DFT results

Q: What does DFT-r2SCAN give for Ta10Co10AlGe9 [P-4, tetragonal]?
A: The volume is 15.2 Å³/atom.